Compound, Symmetry, Theory, Result
V2Se5, I4/mmm, r²SCAN, calculated density 3.450 g/cm3; mean NN distance 2.318 Å; unit cell dimension a 6.444 Å; c-axis length 11.52 Å; average of the 2 shortest interatomic distances from the Se site 2.341 Å
Li2CdGe, "Fm-3m, #225", GGA-PBEsol, calculated density 5.179 g/cm3; mean NN distance 2.746 Å; unit cell dimension a 6.342 Å; average of the 8 shortest interatomic distances from the Ge site 2.746 Å
Mg2Cd2ZnHgTe6, "P1, #1", r²SCAN, calculated density 5.375 g/cm3; mean NN distance 2.750 Å; unit cell dimension a 9.134 Å; cell length b 9.145 Å; c-axis length 10.18 Å
InGaAlSb3, "Imm2, #44", GGA-PBE, calculated density 4.963 g/cm3; mean NN distance 2.732 Å; unit cell dimension a 4.496 Å; cell length b 4.500 Å; c-axis length 19.08 Å; average of the 4 shortest interatomic distances from the Sb site 2.755 Å
Ga2PAs, "R-3m, #166", GGA-PBEsol, calculated density 5.801 g/cm3; mean NN distance 2.567 Å; unit cell dimension a 3.632 Å; c-axis length 18.45 Å; average of the 6 shortest interatomic distances from the Ga site 2.602 Å
BiSb3Te6, "C2/m, #12", PBE+D3(BJ), calculated density 6.961 g/cm3; mean NN distance 3.029 Å; unit cell dimension a 14.90 Å; cell length b 8.601 Å; c-axis length 11.14 Å; lattice angle β of the conventional cell 116.5 deg
IrCuAl2, "Cmmm, #65", LDA, calculated density 8.328 g/cm3; mean NN distance 2.511 Å; unit cell dimension a 5.280 Å; cell length b 8.655 Å; c-axis length 8.108 Å; average of the 10 shortest interatomic distances from the Ir site 2.546 Å
NiAl6, "I4/mmm, #139", GGA-PBEsol, calculated density 3.503 g/cm3; mean NN distance 2.662 Å; unit cell dimension a 2.797 Å; c-axis length 26.73 Å; average of the 8 shortest interatomic distances from the Ni site 2.482 Å